LAK on r²SCAN geometries gives interstitial H (charge 0; with a neutral H atom or a hole on O) in a-In-Zn-O (cation ratio In:Zn = 5:1) (remark: not checked against measurements; a learned potential made the glass; such forms are almost never the stable ones; most sites ionize in HSE06) a site-averaged root-mean-square width of the overall ESR hyperfine envelope from In, Ga and H nuclei (4 sites) of 28.9 mT, a square root of the second central moment of the full In, Ga and H EPR hyperfine pattern, minimum over 4 sites of 21.4 mT, a maximum standard deviation of the full EPR spectrum due to In, Ga and H hyperfine coupling among 4 sites of 45.4 mT and a standard deviation (1σ) across 4 sites of the overall rms ESR linewidth from In, Ga and H hyperfine coupling of 11.1 mT.
r2SCAN predicts that an O vacancy holding one H (charge 0; as H on metal; the missing O was bonded to 1 In and 3 Zn; nearest metals Zn at 1.6 Å, In at 2.1 Å, Zn at 2.1 Å, Zn at 2.1 Å and Zn at 3.1 Å) in a-In-Zn-O (cation ratio In:Zn = 1:3) (remark: not checked against measurements; a learned potential made the glass; it may ionize in a larger cell; this form is never the stable one in HSE06) has an rms width of the whole ESR spectrum from In, Ga and H hyperfine coupling of 92.4 mT, an RMS field spread σ_B of the whole In, Ga and H EPR hyperfine pattern about its center of gravity (largest single-nucleus contribution excluded) of 4.8 mT and a spin delocalization (participation ratio, fraction of the ~150-atom cell) of 0.094.
LAK on r²SCAN geometries predicts that an O vacancy holding one H (charge 0; as H on metal; the missing O was bonded to 2 In and 1 Ga; nearest metals Ga at 2.0 Å, In at 2.3 Å, In at 2.9 Å, Ga at 3.0 Å and In at 3.5 Å) in low-density amorphous InGaZnO4 (5.24 g/cm³) (remark: not checked against measurements; a learned potential made the glass; it may ionize in a larger cell; this form is never the stable one in HSE06) has an rms width of the whole ESR spectrum from In, Ga and H hyperfine coupling of 469.4 mT, an RMS field spread σ_B of the whole In, Ga and H EPR hyperfine pattern about its center of gravity (largest single-nucleus contribution excluded) of 39.9 mT and a spin delocalization (participation ratio, fraction of the ~170-atom cell) of 0.039.
LAK on r²SCAN geometries gives an O vacancy holding one H (charge 0; as H on metal; the missing O was bonded to 2 Ga and 1 Zn; nearest metals Zn at 1.6 Å, Ga at 1.9 Å, Ga at 2.1 Å, Zn at 3.1 Å and Zn at 3.5 Å) in a-Ga-Zn-O (cation ratio Ga:Zn = 1:2) (remark: not checked against measurements; a learned potential made the glass; this form is never the stable one in HSE06) an rms width of the whole ESR spectrum from In, Ga and H hyperfine coupling of 85.6 mT, an RMS field spread σ_B of the whole In, Ga and H EPR hyperfine pattern about its center of gravity (largest single-nucleus contribution excluded) of 5.1 mT and a spin delocalization (participation ratio, fraction of the ~160-atom cell) of 0.040.